Computed values

formula; space group; method; result
Sr2Ge4Sb3As; Cm, No. 8; r²SCAN; formation enthalpy -0.35 eV/atom
Sr2OTe; P4/nmm, No. 129; r²SCAN-L; volume per atom 27.1 Å³ per atom